Calculated properties

compound  symmetry  theory  reflectance (450 nm) [%]  reflectance (550 nm) [%]  reflectance (633 nm) [%]  reflectance (650 nm) [%]
orthorhombic Fe3Al2Si4  Cmcm  r²SCAN  43  42  43  44
rhombohedral ScMg2Au2Zn2  R-3m  r²SCAN  47  50  58  61